Computed values

formula, symmetry, case, functional, remark, theoretical band gap [eV]
CdK4P2, "R-3m, No. 166", -, r2SCAN, -, 1.17
MgHfAs2, -, "(11-20) film, about 8 Å thick (on the ordered crystal's own axes), with P for the outermost As", HSE06, -, 0.50
Ba2GaSnAs, P21/m, "(100) surface, 15.0 Å film", HSE06, -, 0.27
Ti2ScN2, "Immm, No. 71", "(010) face, 4.1 Å film", PBEsol, -, 0.00
Al2PAs, "P-6m2, No. 187", -, HSE06, -, 0.00
La3Zn2, I4/mmm, "(101) surface, 11.0 Å film", HSE06, -, 0.00
Y5Ir4Ni, P4/mmm, "(101) surface, 9.8 Å film", PBEsol, -, 0.00
GdTe2, P4/nmm, "(100) surface, 4.4 Å film", HSE06, doubtful, 0.66